First-principles data

1. rhombohedral Sb (R-3m), at 6 GPa: PBEsol a-axis length 4.214 angstrom, c-axis lattice parameter 10.46 angstrom, crystallographic density D_x 7.536 g/cm³, average nearest-neighbor distance 2.908 angstrom, distance from antimony to the closest atom in its first coordination shell 2.908 angstrom, distance from antimony to the furthest atom in its first coordination sphere 2.908 angstrom [experiment: Sb (R-3m) at ambient pressure: a = 4.308, c = 11.274 Å (301 K, X-ray diffraction); Sb (grey, R-3m) at ambient pressure: density = 6.69 g/cm³]
2. intermetallic NbMo (Cmmm, No. 65), +3% biaxial (100) strain at constant perpendicular cell length: PBE N(E) within ~0.2 eV of E_F 0.736 states/eV per atom, avg. Fermi velocity v_F 6.571 10⁵ m/s, total energy per atom referenced to zero strain 44.71 meV atom⁻¹, mean in-plane normal stress in the tension-positive convention 13.02 GPa